Simulation summary

Compound	Symmetry	Theory	Remark	ΔH_f [eV per atom]
ZrSSe	P3m1	r2SCAN+rVV10	-	-1.72
BaTi₂SnO₆	P4/mmm	PW91	doubtful: it includes the strain energy of another functional's geometry	-2.65
InCuO	P4₂22	DFT (PBE)	-	-0.44
Ca3Ag3PBi2	P-6	PET-OMat-S (machine-learned potential)	-	-0.60